Simulation summary

1. Bi1 Ce1 Rb2 Se4 (P2/m, #10): r2SCAN+rVV10 Rb 4p orbital occupancy per atom 6.0, normalized first moment of the occupied Rb 4p projected density of states about the VBM -11.82 eV, Ce 5d orbital occupancy per atom 1.7, Ce 4f orbital occupancy per atom 1.2, normalized first moment of the occupied Ce 4f projected density of states about the VBM -0.26 eV, Bi 6s orbital occupancy per atom 2.0
2. Au1 In3 Zr12 (P4/mmm, #123): r2SCAN meta-GGA density of states at the Fermi level 0.90 per eV per atom
3. CH5N5O6PbS (P-1, #2): r2SCAN+rVV10 calculated lowest direct bandgap 3.11 eV, bandgap calculated with spin–orbit coupling (SOC) 3.02 eV
4. Bi1 Cr4 O14 Rb1 (P21/c, #14): r2SCAN shifted to the HSE06 gap static index of refraction (electronic only) 2.15, optical permittivity ε_opt 4.61, refractive index at a wavelength of 589 nm 2.27, optical birefringence (λ → ∞) 0.039, birefringence at 589 nm 0.035, V-number 12